Computed values

InGaZnO<sub>4</sub> (amorphous, low density, 5.53 g/cm³), In atom (neighbours O at 2.07, 2.08, 2.14, 2.17, 2.28 and 2.35 Å; nearest metal Zn at 2.90 Å; 3.81 Å from the defect) at interstitial H (charge 0; as H on metal; nearest metals Zn at 1.8 Å, In at 2.2 Å, In at 3.0 Å, Zn at 3.1 Å and Zn at 3.3 Å) | HSE06 on r²SCAN geometries (remark: a learned potential made the glass; the structure isn't a minimum in HSE06; this form is never the stable one in HSE06) | integrated s spin density within the atom's PAW sphere: -0.002 electrons | n<sub>p</sub>↑ − n<sub>p</sub>↓ within the atomic PAW sphere: -0.001 electrons | atomic d spin population ρ<sub>d</sub> within the PAW radius: 0.001 electrons